DFT results

Task: estimate the PET-MAD-S 1.6 (machine-learned potential) result for CSi2 (space group Imma, #74).
Answer: VRH shear modulus G 81.27 GPa and Young's modulus E in the Hill approximation 206.0 GPa

Task: estimate the PET-OMAD-S (machine-learned potential) result for CuInTe2 (space group I-42d).
Answer: VRH shear modulus G 18.21 GPa, Young's modulus E in the Hill approximation 48.55 GPa, elastic stiffness c11 62.57 GPa, elastic stiffness c12 41.10 GPa, elastic stiffness c13 41.37 GPa and elastic stiffness c33 63.34 GPa
Experimentally, it has a Young's modulus of 64 GPa (chalcopyrite, ultrasound).

Q: What does PET-OMat-S (machine-learned potential) give for PdNi2 (space group P-3m1, #164)?
A: The VRH shear modulus G is 76.79 GPa, the Young's modulus E in the Hill approximation is 202.6 GPa, the elastic stiffness c11 is 303.2 GPa, the elastic stiffness c12 is 139.2 GPa, the elastic stiffness c13 is 115.9 GPa and the elastic stiffness c33 is 332.9 GPa.

Task: estimate the MACE-MPA-0+D3(BJ) (machine-learned potential) result for CsRbMnHgF6 (space group P42/mmc, #131).
Answer: VRH shear modulus G 25.81 GPa, Young's modulus E in the Hill approximation 68.09 GPa, highest Γ-point phonon frequency of the simulation cell 446.7 1/cm, energy relative to the ordered F-43m structure -1.691 meV atom⁻¹, ν_VRH 0.319 and polycrystalline longitudinal elastic wave velocity vl 4.209 km s⁻¹